Computed values

According to LDA, InGaPSb (P3m1) (on the lattice of InGaAsSb) (remark: without LO-TO splitting) has a top optical phonon of 296 cm-1.

According to PBE, Cd3In2SiO8 (Cm) has an energy of formation of -1.51 eV/atom.

According to PBEsol, hexagonal close-packed Ru ((112̄0) plane strained biaxially by -1.2%) has a lattice constant a of 2.673 Å, a lattice constant c of 4.192 Å, a density of 12.81 g/cm³, a mean distance to the nearest neighbour of 2.602 Å, a shortest distance from Ru to its first shell of neighbours of 2.602 Å and a longest distance from Ru to its first shell of neighbours of 2.713 Å. In the lab, unstrained Ru (P63/mmc) shows a density of 12.2 g/cm³ (at STP). In the lab, unstrained Ru (hexagonal, P63/mmc) shows a = 2.706 Å (293 K).

According to PBE, L1₁-ordered CuPt has a lattice constant a of 2.736 Å, a lattice constant c of 13.00 Å, a density of 15.29 g/cm³, a mean distance to the nearest neighbour of 2.681 Å, a shortest distance from Cu to its first shell of neighbours of 2.681 Å and a longest distance from Cu to its first shell of neighbours of 2.736 Å. Measurements on it find a = 2.7, c = 12.9 Å (L1_1 (rhombohedral, ordered)). Measurements on CuPt (hongshiite, R-3m) find a density of 15.63 g/cm³.

At the PBEsol level, Mg3PAs (Cmme) (+1.2% uniaxial strain along [001]) shows a volume of 22.5 Å³/atom.

According to PBE, monoclinic HfZnTl₂S₄ (C2/m, #12) has a hole mass (harmonic mean over directions) of 0.601 m_e.

According to PBE, beta′-RuNb (-2.4% strain applied along the [110] axis) has a calculated band gap of 0.00 eV.

At the HSE06@PBE level, trigonal Al₂GaInP₄ (P3m1, #156) shows a calculated smallest direct gap of 1.980 eV.